Computed values

Si, Ni–Zn defect pair (Ni(i)–Zn(Si)), spin-1/2 center with charge -1, near-Cs symmetry / r2SCAN on HSE06 geometries / net spin on all the Ni atoms: 0.23 electrons / net spin on all the Si atoms: 0.67 electrons / net spin on all the Zn atoms: 0.09 electrons